DFT results

Task: estimate the r2SCAN meta-GGA result for TaSiC2 (P-4m2).
Answer: lowest optical phonon frequency at Γ (imaginary shown as negative) 200.2 cm-1

Task: estimate the r2SCAN meta-GGA result for CsCl-type LiAg (Pm-3m) (+2% biaxial strain in the (110) plane).
Answer: lowest optical phonon frequency at Γ (imaginary shown as negative) 292.0 cm-1

Q: What does DFT (PBE) give for D022 Al3V (-2.4% uniaxial strain along [110], other dimensions held)?
A: The lowest optical phonon frequency at Γ (imaginary shown as negative) is 219.9 cm-1.

Task: estimate the SevenNet-0 (machine-learned potential) result for cubic ReO3 (at 20 GPa).
Answer: lowest optical phonon frequency at Γ (imaginary shown as negative) 86.12 cm-1